Q: What does GGA-PBEsol give for trigonal MgZn₂O₃ [P3m1] (biaxially strained by +1.5% in the (10-10) plane)?
A: The lattice constant c is 15.75 Å, the mass density is 4.674 g/cm^3, the average nearest-neighbor distance ⟨dNN⟩ is 1.980 Å, the smallest first-neighbour distance of oxygen is 1.966 Å, the distance from O to its farthest first-shell neighbor is 1.997 Å and the (10-10) out-of-plane strain is -1.609 %.

Task: estimate the GGA-PBEsol result for tetragonal Sr₂ZrTiO₆ [I4/m].
Answer: E_f -3.32 eV atom⁻¹

Task: estimate the GGA-PBE result for monoclinic LiCa₄GaAs₄ [Cm] (+2.4% axial strain in the [001] direction).
Answer: unit-cell edge length a 15.91 Å, cell length b 4.222 Å, lattice constant c 7.400 Å, mass density 3.586 g/cm^3, average nearest-neighbor distance ⟨dNN⟩ 2.688 Å and smallest first-neighbour distance of arsenic 2.470 Å

Task: estimate the PET-OMat-S (machine-learned potential) result for monoclinic Sn₂Ge₃S₅ [C2/m].
Answer: Hill shear modulus 29.96 GPa and Young's modulus E in the Hill approximation 73.72 GPa

Q: What does PET-OMat-S (machine-learned potential) give for hexagonal Zr₅AgSb₃ [P6₃/mcm] (+0.8% axial strain in the [11-20] direction)?
A: The E(ε) − E(0) is 0.671 meV atom⁻¹ and the stress along the uniaxial loading direction (positive for tension) is 1.268 GPa.

Q: What does r²SCAN give for NbTaRuCo5 [Pmm2]?
A: The distance from Nb to its farthest first-shell neighbor is 2.620 Å.

Q: What does GGA-PBEsol give for Ge9Si [I-4m2] (remark: doubtful: the gap is so narrow that the bands may be inverted)?
A: The electron band mass is 0.12 m0.

Q: What does PBE+D3(BJ) give for hexagonal WVSe₄ [P-6m2] (-0.75% axial strain in the [1-100] direction)?
A: The calculated band gap Eg is 0.00 eV.

Q: What does Stillinger-Weber (force field) give for monoclinic Hg₄SSeTe₂ [Cm]?
A: The Hill shear modulus is 16.15 GPa, the Young's modulus E in the Hill approximation is 43.61 GPa, the Poisson's ratio (Voigt–Reuss–Hill average) is 0.350, the isotropic aggregate VP is 2.940 km/s, the polycrystalline transverse sound velocity is 1.411 km/s and the elastic-constant Debye temperature TD is 152.2 K.

Task: estimate the GGA-PBE result for BSc2N3 [P3m1].
Answer: hole eff. mass (directional harmonic avg.) 2.301 m0

Q: What does GGA-PBEsol give for monoclinic H₄MgO₂Cl₂ [C2/m]?
A: The elastic-constant Debye temperature TD is 328.6 K.

Task: estimate the rigid-ion Morse (force field) result for orthorhombic SrCaZr₂O₆ [Cmmm].
Answer: Hill shear modulus 98.66 GPa, Young's modulus E in the Hill approximation 247.9 GPa, ΔE relative to P4/mmm -42.49 meV atom⁻¹, Poisson's ratio (Voigt–Reuss–Hill average) 0.257, isotropic aggregate VP 7.835 km/s and polycrystalline transverse sound velocity 4.483 km/s

Task: estimate the r²SCAN result for orthorhombic FeRhNiAl [Pmmm] (remark: doubtful: it includes the strain energy of another functional's geometry).
Answer: E_f -0.47 eV atom⁻¹

Q: What does B3LYP give for tetragonal SnWO₅ [I4mm] (under 1.5 GPa)?
A: The calculated min. direct gap is 4.114 eV.

Q: What does HSE06@PBE give for tetragonal Cs₂RbTaSe₈ [I-42m]?
A: The calculated band gap Eg is 1.70 eV.

Task: estimate the LDA result for tetragonal BAl₂N₂As [I-4m2].
Answer: E_f -0.58 eV atom⁻¹